[DFT-HSE06] Zr4WZn3 (P4/mmm), (110) surface, 11.8 Å film: work function = 4.25 eV
[DFT-r2SCAN] MnSn2O2Cl2, S at the Cl position in a sheet, 1 in 10 (remark: not the ground state): net spin moment of the cell = 24 μB, largest spin moment on one atom = 4.315 μB
[DFT-r2SCAN] Ti2Ru3RhAl2 (Pmm2), W substituting for Ru (next to 2 Al, 2 Rh, 4 Ru and 6 Ti), 1 in 12: density of states within about 0.4 eV of the Fermi level = 0.483 states/eV per atom
[DFT-PBEsol] MgZnHg2SeTe3 (Pmm2): bulk modulus = 44 GPa
[DFT-r2SCAN] tetragonal Pt2Co2SiGe (P4mm), Al at the Si position, 1 in 4: density of states within about 0.4 eV of the Fermi level = 0.509 states/eV per atom, spin polarisation near the Fermi level = -58.03 %, net spin moment of the cell = 7.765 μB, largest spin moment on one atom = 1.472 μB
[DFT-HSE06] cubic LaCu7O12 (Im-3), Zn at the Cu position (6-fold site), 1 in 14 (remark: doubtful: it includes the strain energy of another functional's geometry): substitution energy = -2.25 eV
[DFT-PBEsol] trigonal HfV2B6 (P-31m), Al at the B position, 1 in 18: substitution energy = 4.10 eV
[MS-B86bl] ScSbSe, slab cut parallel to the (110) plane, about 11 Å thick (on the ordered crystal's own axes), with In for the outermost Sc: work function = 3.60 eV
[r2SCAN+rVV10] tetragonal NiAu2Zn (P4/mmm), neutral Zn-site vacancy, 32-atom cell, from the pure elements: defect formation energy = 1.38 eV
[DFT-PBEsol] tetragonal W2IrPt (110) (P4/mmm), 7.7 Å film: calculated band gap = 0.00 eV
[MACE-MPA-0 (machine-learned potential)] orthorhombic Mg5Sb (Cmmm), Sn at the Mg position (site 2 of 3), 1 in 30: substitution energy = -0.25 eV
[DFT-r2SCAN] NbRh, slab cut parallel to the (101) plane, about 11 Å thick, with Ta for the outermost Nb: density of states within about 0.2 eV of the Fermi level = 0.605 states/eV per atom